DFT results

[r2SCAN+rVV10] a free-standing (111) film of 5 cation layers cut from polar orthorhombic (Pca21) ZrO2, polar axis c, 1×2 cell, with 3 × (OH⁻ added on the positive face and H⁺ added on the negative face) per 92 Å² cell (remark: not checked against measurements): interlayer relaxation between cation layers 1 and 2 relative to the bulk (numbered from the positive polar surface) = -1.0 %, interlayer relaxation between cation layers 2 and 3 relative to the bulk (numbered from the positive polar surface) = -1.2 %, interlayer relaxation between cation layers 3 and 4 relative to the bulk (numbered from the positive polar surface) = -0.4 %, interlayer relaxation between cation layers 4 and 5 relative to the bulk (numbered from the positive polar surface) = -0.4 %
[r2SCAN+rVV10] free-standing (112) slab of tetragonal (P42/nmc) Hf0.5Zr0.5O2 with 7 cation layers, indexed on a 3.6 × 3.6 × 5.2 Å cell, Hf and Zr in alternate planes, bare (remark: this method missed its lab check; the film left that phase as it relaxed, and what it became depends on the search): relative change in interlayer spacing from the bulk value for cation layers 1 and 2 (layer 1 at the surface, mean of the two faces) = -19.0 %, relative change in interlayer spacing from the bulk value for cation layers 2 and 3 (layer 1 at the surface, mean of the two faces) = 15.8 %, relative change in interlayer spacing from the bulk value for cation layers 3 and 4 (layer 1 at the surface, mean of the two faces) = -2.7 %
[r2SCAN+rVV10] freestanding HfO2 membrane with (100) faces and 6 cation layers, derived from the polar oIII polymorph (Pca2_1), polar axis c, with 1 × (O added as a peroxide) on each face per 25 Å² cell (remark: not checked against measurements): relative change in interlayer spacing from the bulk value for cation layers 1 and 2 (layer 1 at the surface, mean of the two faces) = 0.4 %, relative change in interlayer spacing from the bulk value for cation layers 2 and 3 (layer 1 at the surface, mean of the two faces) = 0.7 %, relative change in interlayer spacing from the bulk value for cation layers 3 and 4 (layer 1 at the surface, mean of the two faces) = 0.4 %